cubic GaAs(110)/cubic Ba2MgWO6(110) interface / r2SCAN+rVV10 / work of separation (WoS): 0.706 J m⁻² / shortest interatomic distance across the interface: 1.94 Å / interface dipole (ID): 1.34 eV
trigonal Si3N4(10-10) deposited on rhombohedral Ba2NF(10-14) / r2SCAN+rVV10 with HSE06 band edges / ΔE_v (Si3N4 relative to Ba2NF): -1.25 eV / ΔE_c (Si3N4 relative to Ba2NF): 3.05 eV
monoclinic ScOF (P21/c) / DFT-r2SCAN / shear modulus G: 69 GPa / tensile modulus: 181 GPa
tetragonal ZnP2(001)/monoclinic BiVO4(010) interface / r2SCAN+rVV10 / work of separation (WoS): 0.859 J m⁻² / shortest interatomic distance across the interface: 2.01 Å / interface dipole (ID): -0.578 eV
orthorhombic PdGe(111)/hexagonal Ru(10-10) interface, lattice match 2 / r2SCAN+rVV10 / work of separation (WoS): 4.04 J m⁻² / shortest interatomic distance across the interface: 2.43 Å / Φ(PdGe) − Φ(Ru): -0.142 eV
monoclinic TaTe2(20-1) contact on cubic MgAl2O4(111) / r2SCAN+rVV10 with HSE06 band edges (remark: this method failed a lab check: a barrier's change between two metals on one substrate) / electron barrier height: 5.66 eV / hole barrier height: 1.61 eV
stack with Ra oxide between amorphous SiO2 and amorphous HfO2 / DFT-r2SCAN (remark: a learned potential made the glass) / change in threshold voltage: -1.06 V / increase in stack thickness: 3.66 Å / E_form per cation w.r.t. crystalline oxide: -1.32 eV
cubic Ir(111)/cubic SiC2N4(111) interface / r2SCAN+rVV10 / shortest interatomic distance across the interface: 2.16 Å
cubic GaP(110)/α-SrTa2O6(100) interface / r2SCAN+rVV10 / work of separation (WoS): 1.06 J m⁻² / shortest interatomic distance across the interface: 2.02 Å / interface dipole (ID): 2.14 eV
gallium phosphite (Ga2(HPO3)3) (P63/m, no. 176) / evGW0 / theoretical bandgap: 9.6 eV
hexagonal SrIn2P2(0001) deposited on cubic BaSnO3(100), lattice match 2 / r2SCAN+rVV10 with HSE06 band edges / ΔE_v (SrIn2P2 relative to BaSnO3): 2.75 eV / ΔE_c (SrIn2P2 relative to BaSnO3): 1.17 eV
fcc Al(100)/hexagonal Nb3Se4(10-10) interface / r2SCAN+rVV10 / work of separation (WoS): 1.47 J m⁻² / shortest interatomic distance across the interface: 2.53 Å / Φ(Al) − Φ(Nb3Se4): 0.765 eV
zinc-blende BeTe(100)/orthorhombic BaSiO3(001) interface / r2SCAN+rVV10 / work of separation (WoS): 1.29 J m⁻² / shortest interatomic distance across the interface: 1.51 Å / interface dipole (ID): 3.27 eV
fcc Pt(100)/α-B6O(10-11) interface, lattice match 2 / r2SCAN+rVV10 (remark: this method failed a lab check: work of separation) / work of separation (WoS): 3.80 J m⁻²
cubic SrO(100) deposited on cation-ordered rock-salt Li3NbO4(100) / r2SCAN+rVV10 with HSE06 band edges / ΔE_v (SrO relative to Li3NbO4): 0.563 eV / ΔE_c (SrO relative to Li3NbO4): -0.146 eV
P-3m1 Hf2N2S(0001) on P21 Te2O5(100), fit 3 / r2SCAN+rVV10 with HSE06 band edges / ΔE_v (Hf2N2S relative to Te2O5): 1.24 eV / ΔE_c (Hf2N2S relative to Te2O5): -0.340 eV